DFT results

Compound  System  Theory  Remark  a_iso(¹⁴N) [MHz]  Nitrogen-14 anisotropic hyperfine parameter (A∥ − a)/2 [MHz]  C_Q(¹⁴N) [MHz]  net unpaired spin inside the atomic Voronoi polyhedron [electrons]
wurtzite aluminum nitride  Ge_{Al}–Zr_{Al} pair, charge +1, spin 1/2, about Cs symmetry, nucleus: N with 1 Ge at 1.89 Å and 3 Al at 1.91 to 1.93 Å, 5.02 Å from the atom with the most spin  DD-PBE0 on HSE06 geometries  this charge is never the stable one  4.82  0.38  1.80  0.008